Calculated properties

The reaction Si-O + HCl → Si-Cl + H-O of one molecule with one Si-O bond in amorphous SiO2 of ordinary density, built by bond switching (at one 1.63 Å bond picked for a low product, with the attacked Si bonded to 4 O, and the leaving O to 2 Si at an angle of 130° to the bond) was studied in transition-state theory on r2SCAN+rVV10 (remark: not checked against measurements; the glass is a bond-switching model; rough, as the saddle's unstable mode wasn't resolved; no tunnelling or back reaction), where its log10 of the prefactor in s⁻¹ (including the zero-point term, 25 °C) equals 12.0, its log10 of the rate constant in s⁻¹ (once the molecule is beside the bond, 400 °C) equals 3.6, its log10 of the rate per bond in s⁻¹ (in equilibrium with the gas at 1 bar, 400 °C) equals -1.1, its log10 of the prefactor in s⁻¹ (including the zero-point term, 400 °C) equals 11.9, its log10 of the rate constant in s⁻¹ (once the molecule is beside the bond, 900 °C) equals 7.1 and its log10 of the rate per bond in s⁻¹ (in equilibrium with the gas at 1 bar, 900 °C) equals 1.6.
Within PBEsol + Kubo-Greenwood, random substitution of tantalum by zirconium in tantalum metal (space group No. 229) (3.0 per 100 lattice sites, atoms at rest, averaged over directions) (remark: spin-orbit coupling, which is left out, would probably raise it) is found to have a residual resistivity of 2.7 μΩ cm and a residual resistivity per defect concentration of 0.90 μΩ cm per % of sites.
The etch step (*Si)2SiCl2 + Cl2(g) → (*Si)SiCl3 + *SiCl (Cl2 breaking the Si-Si back bond; once the site has reacted with 1 HCl) on Si(100)-(2×1) passivated with one H per dimer atom (two per dimer) (1.18 nm² cell) was studied in rev-vdW-DF2//r2SCAN+rVV10 (remark: not checked against measurements), where its adsorption energy before reaction (negative if bound) equals -0.29 eV.
the gas-phase dissociative ionization e⁻ + Ti(OEt)2 → Ti(OEt) + OEt⁺ (rearranged) + 2 e⁻ was studied in CCSD(T)//ωB97X-D3(BJ) (remark: not checked against measurements; a ground state's spin is unsure), where its thermochemical threshold energy at 0 K equals 11.59 eV.
thermal ALD of TiSi on Si-terminated TiSi(210) (axes b < c < a) from Ti(N(CH3)2)3Cp, then SiCl4, then H2 (doses: 10 Pa for 2 s then 100 Pa for 10 s then 100 Pa for 10 s, with 5 s purges) was studied in a mean-field microkinetic model on RPBE//rev-vdW-DF2 (worse than guessing on published processes) (remark: this model missed its lab check; the model has no sink for the precursor's carbon, so any that stays limits growth; some by-products' volatility is assumed; no growth of TiSi; that may be false, as this functional puts deposition too far uphill), where its net Si growth per cycle (100 °C) equals 0.00 atoms/nm², its net Ti growth per cycle (100 °C) equals 0.00 atoms/nm², its net Si growth per cycle (200 °C) equals 0.00 atoms/nm², its net Ti growth per cycle (200 °C) equals 0.00 atoms/nm², its net Si growth per cycle (300 °C) equals 0.00 atoms/nm² and its net Ti growth per cycle (300 °C) equals 0.00 atoms/nm².
the aqueous cleavage of the Si-O bond of Si(OH)2-O in the ring Si(OH)2O(SiH2O) (a cluster model of strained SiO2) by two HF (3 further explicit waters, etchant at 1 mol/L, its parts already together, an alternative to the lowest path found, associative path) was studied in DLPNO-CCSD(T)/CBS//B3LYP-D4 plus ωB97M-V/SMD solvation (remark: this method missed its lab check), where its Gibbs energy barrier at 25 °C (largest rise from the reactants or any minimum reached first) equals 48.9 kJ/mol.
cation-deficient rocksalt Zn0.67Mg0.33O with 4.17% Ce and 4.17% compensating vacancies on the cation sublattice (stress-free, one quasi-random Zn28Mg16Ce2O48 cell) was studied in r²SCAN (remark: not checked against measurements), where its lattice constant a equals 4.289 Å.
the second intermediate in the aqueous cleavage of the Si-N bond of Si(CH3)2(NH2)-NHSiH3 (a cluster model of SiCN) by HF with H3PO4 (3 further explicit waters, etchant at 1 mol/L, its parts already together, associative path; at this point: adduct) was studied in ωB97M-V/SMD//B3LYP-D4, where its Si-N Wiberg bond order (bond to the leaving group) equals 0.44, its intrinsic atomic orbital charge on the central Si equals 1.64 e, its intrinsic atomic orbital charge on the leaving N equals -0.94 e and its Si-F Wiberg bond order (new bond) equals 0.56.